[r2SCAN] Ca7Zr8Ge(BO3)16 [#146]: magnetic moment = 0.00 Bohr magnetons per atom